Computed values

AlAsSeZn in R3m, no. 160 was studied in DFT (r2SCAN), where its atomic volume equals 22.8 Å3/atom.